At the HSE06 on r2SCAN geometries level, a Zn atom (bonded to 4 O; to 5 O without the defect; 2.57 Å from the defect) at an O vacancy (charge +2; the missing O was bonded to 1 Ga and 3 Zn; nearest metals Ga at 2.3 Å, Zn at 2.6 Å, Zn at 3.1 Å, Zn at 3.5 Å and Ga at 3.6 Å) in InGaZnO₄ (amorphous, low density, 5.53 g/cm³) (remark: such values missed their lab check; a learned potential made the glass) shows an electric quadrupole interaction constant C_Q(⁶⁷Zn) of 40.9 MHz.